DFT results

* Ba<sub>2</sub>SbTaO<sub>6</sub> (space group P4/mmm): MACE-MPA-0 (machine-learned potential) K<sub>0</sub> 111 GPa
* TiTaO4 (space group Cmmm): PBE a-axis length 6.678 Å, unit-cell edge length b 6.814 Å, cell length c 3.022 Å, density 7.071 g/cm^3, nearest-neighbor distance averaged over all atoms 2.018 Å, distance from titanium to the closest atom in its first coordination shell 2.012 Å
* silver oxide (AgO<sub>2</sub>) (space group Fd-3m): vdW-DF2 calculated E<sub>g</sub> 0.0 eV
* Al<sub>3</sub>NP<sub>2</sub> (space group P3m1): PET-OMat-S (machine-learned potential) (remark: without LO-TO splitting) highest optical phonon frequency at Γ 657 cm⁻¹
* BiSb5Te6 (space group P3m1): PET-OMAD-S+D3(BJ) (machine-learned potential) enthalpy of formation -0.1 eV/atom
* WNbCN (space group Pmm2): PET-MAD-S 1.6 (machine-learned potential) volume per atom 11 Å³/atom
* Nb4AsP3 (space group C2), -2.4% uniaxial strain along [010]: PBE volume per atom 16 Å³/atom
* Ir-Co-Cu-Al compound Ir<sub>4</sub>CoCu<sub>4</sub>Al<sub>7</sub> (space group Cmm2), -2.25% biaxial strain parallel to (100): r²SCAN mean density of states in a window of roughly ±0.4 eV centred on E<sub>F</sub> 0.244 states/eV per atom, spin polarization ratio near the Fermi energy -27.25 %, maximum site-projected spin moment 2.205 μ_B
* zirconium tantalum carbide (Zr<sub>5</sub>TaC<sub>4</sub>) (space group P3m1): PW91 mean density of states in a window of roughly ±0.2 eV centred on E<sub>F</sub> 0.532 states/eV per atom
* hafnium germanide (Hf<sub>5</sub>Ge<sub>3</sub>) (space group P6<sub>3</sub>/mcm), -0.5% biaxial strain parallel to (10-10): r²SCAN volume per atom 19 Å³/atom
* scandium gallium nitride (Sc<sub>5</sub>GaN<sub>6</sub>) (space group P-6m2): PBEsol calculated lowest direct bandgap 1.543 eV
* Na<sub>2</sub>TaSbO<sub>6</sub> (space group R-3), at p = 9 GPa: HSE06@PBE calculated E<sub>g</sub> 5.0 eV
* W<sub>2</sub>Mo<sub>2</sub>SSe<sub>7</sub> (space group P3m1), -0.8% biaxial strain parallel to (0001): GFN1-xTB (tight binding) (remark: doubtful) m<sub>e</sub>* 1.19 m0
* ScMg2TaS6 (space group Fm-3m): LDA (remark: doubtful: it includes the strain energy of another functional's geometry) enthalpy of formation -0.9 eV/atom
* InGaAlN3 (space group P3m1): PET-OMat-S (machine-learned potential) (remark: without LO-TO splitting) highest optical phonon frequency at Γ 740 cm⁻¹
* ordered Cd<sub>0.5</sub>Hg<sub>0.5</sub>S (space group R3m): PET-OMat-S (machine-learned potential) lowest zone-centre optic mode frequency (negative when imaginary) 32.70 cm⁻¹
* cubic Laves phase ZrV<sub>2</sub>: PBE mean density of states in a window of roughly ±0.2 eV centred on E<sub>F</sub> 1.876 states/eV per atom
* GeSi<sub>2</sub> (space group Imm2), at p = 2 GPa: LDA volume per atom 20 Å³/atom
* In3GaP4 (space group P-43m), -3% biaxial strain in the (001) plane: PBEsol density 4.800 g/cm^3, nearest-neighbor distance averaged over all atoms 2.420 Å, distance from phosphorus to the closest atom in its first coordination shell 2.363 Å, first-shell P bond distance (max.) 2.516 Å, perpendicular strain ε<sub>⊥</sub> along the (001) normal 3.124 %
* HgMgSeTe (space group R3m): HSE03 calculated E<sub>g</sub> 0.5 eV
* HfSi5N8 (space group I-4): PBE m<sub>e</sub>* 0.46 m0
* Cd3PSb (space group Pmm2), +0.5% biaxial strain in the (001) plane: PET-OMat-S (machine-learned potential) total energy per atom referenced to zero strain 0.256 meV/atom, mean biaxial stress (tension positive) 0.289 GPa
* bismuth iron aluminum oxide (Bi<sub>2</sub>FeAlO<sub>6</sub>) (space group R-3), -2% biaxial strain parallel to (0001): PBE (remark: doubtful) hole eff. mass (directional harmonic avg.) 3.326 m0
* wurtzite MgO (space group P6<sub>3</sub>mc): PBE ε<sub>s</sub> 6; vs measured: MgO (periclase, Fm-3m): static permittivity = 9.65 (at 1 MHz)